First-principles data

We ran DD-RSH-CAM on Nb on Ti's site in anatase TiO2 [I41/amd] (remark: a further charge may be stable; this method missed its lab check) and found that its highest stable charge q is 1 e and its lowest stable charge state q is 0.00 e.
We ran DD-RSH-CAM on Ti on Al's site in wurtzite AlN [P63mc] (remark: this method missed its lab check) and found that its highest stable charge q is 1 e and its lowest stable charge state q is -1 e.
When a Coᵢ center in hexagonal CdS is calculated with r2SCAN+rVV10 with HSE06 band edges (remark: a lower state may be missing; a further charge may be stable), the highest stable charge q is 2 e and the lowest stable charge state q is 0.00 e.
We ran DD-RSH-CAM on a Cuᵢ center in GaAs (remark: a lower state may be missing; this method missed its lab check) and found that its highest stable charge q is 1 e and its lowest stable charge state q is 0.00 e.